DFT results

At the r²SCAN + SOC level, Sr2CuNSe (#123) shows a valence-band spin splitting of 0.00 meV, a VB spin-splitting coefficient α of 0.00 eV Å, a spin splitting of the conduction band of 0.00 meV and a conduction-band spin-splitting constant α of 0.00 eV Å.